Calculated properties

When a slab cut parallel to the (110) plane of YPtCd intermetallic (~8 Å thick) is calculated with DFT-LDA, the theoretical electronic band gap is 0.00 eV.
We ran DFT-LDA on the (100) surface plane of CuAl₅ intermetallic (#65) (thickness t = 3.9 Å) and found that its mean density of states in a window of roughly ±0.2 eV centred on EF is 0.558 states/eV per atom.
We ran PBE+D3(BJ) on an atomically thin sheet of 3R-NbS₂ (5 monolayers) and found that its mean density of states in a window of roughly ±0.2 eV centred on EF is 0.857 states/eV per atom.
We ran r2SCAN meta-GGA on the point defect Ag_Mg in α-Mg (2.78% Ag doping) and found that its mean density of states in a window of roughly ±0.4 eV centred on EF is 0.351 states/eV per atom.